Simulation summary

Within DFT (r2SCAN), In3 Mg3 Pd2 Rh1 (P$\bar{6}$2m) is found to have an elastic stiffness constant C$_{11}$ of 146 GPa, an elastic stiffness constant C$_{12}$ of 89.6 GPa, an elastic stiffness constant C$_{13}$ of 75.6 GPa, an elastic stiffness constant C$_{33}$ of 81.2 GPa and an elastic stiffness constant C$_{44}$ of 42.7 GPa.

InSn3Te4 (P4/mmm) was studied in r2SCAN+rVV10, where its elastic stiffness constant C$_{11}$ equals 83.6 GPa, its elastic stiffness constant C$_{12}$ equals 49.3 GPa, its elastic stiffness constant C$_{13}$ equals 10.2 GPa, its elastic stiffness constant C$_{33}$ equals 113 GPa, its elastic stiffness constant C$_{44}$ equals 12.2 GPa and its elastic stiffness constant C$_{66}$ equals 55.6 GPa.

YCrWO6 (Pna21) was studied in r2SCAN+U, where its elastic stiffness constant C$_{44}$ equals 96.7 GPa, its elastic stiffness constant C$_{55}$ equals 74.4 GPa and its elastic stiffness constant C$_{66}$ equals 115 GPa.

Ta2Mo3 (I4/mmm) was studied in DFT (r2SCAN), where its elastic stiffness constant C$_{11}$ equals 442 GPa, its elastic stiffness constant C$_{12}$ equals 148 GPa, its elastic stiffness constant C$_{13}$ equals 155 GPa, its elastic stiffness constant C$_{33}$ equals 429 GPa, its elastic stiffness constant C$_{44}$ equals 79.1 GPa and its elastic stiffness constant C$_{66}$ equals 79.1 GPa.

Ca4 Sn2 Zn1 (R$\bar{3}$m) was studied in DFT (r2SCAN), where its elastic stiffness constant C$_{11}$ equals 71.2 GPa, its elastic stiffness constant C$_{12}$ equals 18.0 GPa, its elastic stiffness constant C$_{13}$ equals 17.0 GPa, its elastic stiffness constant C$_{33}$ equals 70.4 GPa, its elastic stiffness constant C$_{44}$ equals 25.9 GPa and its elastic stiffness constant C$_{14}$ equals 0.9 GPa.

C1 Ca2 Fe2 Ge2 (C2/m) was studied in DFT (r2SCAN), where its elastic stiffness constant C$_{44}$ equals 61.9 GPa, its elastic stiffness constant C$_{55}$ equals 51.9 GPa, its elastic stiffness constant C$_{66}$ equals 51.5 GPa, its elastic stiffness constant C$_{15}$ equals 9.1 GPa, its elastic stiffness constant C$_{25}$ equals 9.4 GPa and its elastic stiffness constant C$_{35}$ equals -13.6 GPa.

Mg5 Pd6 Y1 (P2/m) was studied in DFT (r2SCAN), where its elastic stiffness constant C$_{11}$ equals 148 GPa, its elastic stiffness constant C$_{12}$ equals 91.6 GPa, its elastic stiffness constant C$_{13}$ equals 57.8 GPa, its elastic stiffness constant C$_{22}$ equals 126 GPa, its elastic stiffness constant C$_{23}$ equals 86.2 GPa and its elastic stiffness constant C$_{33}$ equals 150 GPa.

Within DFT (r2SCAN), Cu2 Pt2 Ti1 (C2/m) is found to have an elastic stiffness constant C$_{44}$ of 110 GPa, an elastic stiffness constant C$_{55}$ of 65.7 GPa, an elastic stiffness constant C$_{66}$ of 100 GPa, an elastic stiffness constant C$_{15}$ of 20.1 GPa, an elastic stiffness constant C$_{25}$ of 6.3 GPa and an elastic stiffness constant C$_{35}$ of -33.3 GPa.